Simulation summary

At the rev-vdW-DF2 level, MgH₂ [Cmce, orthorhombic] shows a net magnetization of 0.00 μB/atom.

According to DFT-r2SCAN, Cs₂ThNi₆P₆ [I4/mmm, tetragonal] has a net magnetization of 0.00 μB/atom.